Computed values

triclinic Cu₃AgZn₂Si₂S₈ (P1, triclinic) by hybrid DFT (HSE06) → E_f -0.66 eV atom⁻¹
hexagonal Mg₃PdAl₃SnGe (P6̄, hexagonal) by vdW-DF3-opt2 → E_f -0.33 eV atom⁻¹
Ga5PAs2Sb2 (I-4m2) by DFT (r2SCAN) → E_f -0.33 eV atom⁻¹
orthorhombic BeHgS₂ (Pmn2₁, orthorhombic) by hybrid DFT (HSE06) → E_f -0.65 eV atom⁻¹